Compound, Symmetry, Theory, Magnetic-ion PDOS normalized to the total DOS at the poorer DMFT gap edge (0 when the gap is absent or determined by a wide band) [%]
VMn3P4, Pm, r²SCAN+DMFT at 600 K with a fixed double counting, 0.00